Simulation summary

With dielectric-dependent range-separated hybrid r2SCAN, we obtain for P on S's site in free-standing monolayer 1T-ZrS2 (remark: one charge is never the lowest in HSE06 (negative U); such values missed their lab check) a (0/+1) thermodynamic transition level above the valence band edge of 1.30 eV, a donor ionization energy (0/+1) of 1.55 eV, a CTL (+1/0) w.r.t. vacuum of -6.20 eV, an acceptor ionization energy (-1/0) of 1.13 eV, a (-1/0) thermodynamic transition level below the conduction band edge of 1.73 eV and a CTL (0/-1) w.r.t. vacuum of -6.38 eV. With r2SCAN meta-GGA, we obtain for an In atom (neighbours O at 2.12, 2.13, 2.21, 2.25, 2.25 and 2.35 Å; nearest metal Zn at 2.87 Å; 4.93 Å from the defect) at an O vacancy (charge +1; the missing O was bonded to 1 In, 1 Ga and 1 Zn; nearest metals Ga at 1.8 Å, In at 2.3 Å, Zn at 2.6 Å, Ga at 3.4 Å and Zn at 3.5 Å) in a-In–Ga–Zn–O with cation ratio In:Ga:Zn = 2:1:1 (remark: a learned potential made the glass; it may ionize in a larger cell; this form is never the stable one in HSE06) a local s spin magnetization inside the PAW sphere of 0.004 electrons, a p contribution to the atom's net spin in its projector augmented-wave (PAW) sphere of 0.002 electrons and an atomic d spin population ρ_d within the PAW radius of 0.001 electrons. Calculations on wurtzite GaN with Li on 2.08% of the cation sites and Zr on 4.17% of the cation sites (stress-free, one quasi-random Ga45Zr2LiN48 cell) with DFT-LDA (remark: not checked against measurements) yield a piezoelectric coupling coefficient k_t^2 of 2.6 %. With rev-vdW-DF2//r2SCAN+rVV10, we obtain for the reaction Hf(OtBu)4 → C16H35HfO4* + H* (by C-H scission; Hf(OtBu)4 = tetrakis(tert-butoxo)hafnium) at a full inhibitor layer of bis(dimethylamino)dimethylsilane (bound by SiMe2(NMe2)2 → SiC6H17N2* + ½ H2; 1.9 per nm²) on bare ruthenium(0001) (in-plane cell area 1.57 nm²) (remark: not checked against measurements; the inhibitors move aside, over an unknown barrier) an apparent activation energy relative to the separated reactants of 1.45 eV, an activation barrier from the adsorbed state of 2.21 eV, a ΔE_TS, inhibited minus uninhibited surface, each at its best site of 3.00 eV and a reaction energy from the separated reactants to the adsorbed products of 0.26 eV. With r2SCAN meta-GGA, we obtain for Cu substituting for Si at the Σ11 (113)[1-10] symmetric tilt grain boundary in fluorite NiSi2 (substituting on the most open Si site, one solute atom per 0.72 nm²) (remark: not checked against measurements) an E_seg relative to a substitutional site in bulk NiSi2 (negative if bound) of 0.45 eV. Calculations on gaseous OsH⁻ (anion of: osmium monohydride) with ωB97M-V//ωB97X-D3(BJ) (remark: a ground state's spin is unsure) yield a ground-state spin multiplicity (2S + 1) of 3. With r2SCAN+rVV10, we obtain for a C atom (bonded to H, N and C; one of 2 alike) of intact adsorbed pyridine on amorphous HfO2 with 6.7 F per nm² (coverage 0.84 per nm²) (remark: one small patch, and a learned potential made the glass; the surface is metastable, as it has a lower form) a C–H bond length of 1.08 angstrom, a C–N bond length of 1.34 angstrom, a C–C bond length of 1.39 angstrom and a vertical position with respect to the top non-H surface atom prior to adsorption of -1.2 angstrom. With r2SCAN + harmonic transition-state theory, we obtain for an N dangling bond (backed by two Si) near the interface of nitrided SiO2 on Si0.75Ge0.25(110) strained to Si (0.3 Å into the amorphous SiO2 from interface 2, total charge 0, reaction: N-H → bare N + H in a nearby bond) (remark: one path at one site in one model; the bonds that change differ from those named; only H's modes are counted; no tunnelling; not checked against measurements) a ratio of forward rate constants for H and D, k_f(H)/k_f(D), at 125 °C of 4.6, a ratio of forward rate constants for H and D, k_f(H)/k_f(D), at 400 °C of 2.6, a k_r,H/k_r,D at 125 °C of 2.1 and a k_r,H/k_r,D at 400 °C of 1.7. Calculations on HF-induced Si–O bond scission in Si(CH3)2F–OSiH3 (low-k OSG cluster model) in water (3 additional explicit water molecules, 1 M etchant, associative mechanism) with DLPNO-CCSD(T)/CBS//B3LYP-D4 plus ωB97M-V/SMD solvation (remark: this method missed its lab check) yield an overall free-energy barrier ΔG‡ (25 °C, largest climb from the reactants or any earlier minimum) of 80.1 kJ mol⁻¹ and a log10 of the reaction rate per bond in 1/s from the Eyring equation at 25 °C with 1 M etchant of -1.2. Calculations on adsorbed cyclo-CH2CH2CHCHCH on hexagonal MoSi2(10-11) with Si termination with rev-vdW-DF2 yield a q_ads (Bader) of -1.76 e, a ΔΦ_ads at an area of 1.07 nm² per adsorbate of -0.62 eV and a harmonic ν_max of the adsorbate of 2990 1/cm. With ωB97M-V//ωB97X-D3(BJ), we obtain for gaseous YCl2(NH3) (name: amminedichloroyttrium) (remark: not checked against measurements) an adiabatic electron affinity EA_ad of 0.94 eV. With transition-state theory on optB88-vdW//r2SCAN+rVV10, we obtain for the reaction RuCp2 → Ru(C5H5)* + C5H5* (RuCp2 = bis(cyclopentadienyl)ruthenium) on wurtzite-structure (B4) CoO(0001) with 5.7 bridging OH per nm², standing in for the native oxide of cobalt (1.40 nm² periodic slab, gas held at 10 Pa) (remark: r2SCAN+rVV10 missed its lab check on sticking probabilities; a lower path may exist; the saddle covers only part of the step; this method nearly closes the oxide's gap; with estimated vibrations) a base-10 logarithm of the unimolecular rate constant from the adsorbed state in s⁻¹ at 250 °C of -7.3. Calculations on Mo(N(CH3)2)2/Mo5Si3(110) (Si-terminated) with rev-vdW-DF2 yield a shortest adsorbate-to-substrate Mo–Si bond distance of 2.44 angstrom, a minimum Mo-Mo bond length between adsorbate and surface of 3.04 angstrom, a shortest adsorbate-to-substrate H–Mo bond distance of 2.07 angstrom, a shortest adsorbate-to-substrate N–Mo bond distance of 2.24 angstrom, a maximum Mo-N bond length within the adsorbate of 2.17 angstrom and a maximum C-N bond length within the adsorbate of 1.48 angstrom. Calculations on a complex of a boron substitutional on gallium and a magnesium substitutional on gallium in α-GaN (charge -1, atom: Mg with 4 N at 2.02 to 2.09 Å, part of the defect) with PBEsol ΔSCF on r2SCAN geometries (remark: such values missed their lab check, which had only other elements; the frozen core may make Mg's shifts 10 to 20% too large) yield a ΔE_B(Mg 2p) relative to Mg_Ga (q = -1) of 0.19 eV. Calculations on the gas-phase dissociation ZnEt(OMe) → Zn(OMe) + C2H5 with CCSD(T)//ωB97X-D3(BJ) (remark: not checked against measurements) yield a bond cleavage energy at 0 K of 3.09 eV. Calculations on HexSH adsorbed on hydroxylated monoclinic ZrO2(-111), with 4.5 bridging OH per nm² (not dissociated, surface concentration 0.75E14 cm-2) with rev-vdW-DF2//r2SCAN+rVV10 (remark: not checked against measurements; at best metastable, as a reacted form is lower in r2SCAN+rVV10) yield an E_ad (negative values indicate attraction to the surface) of -1.05 eV.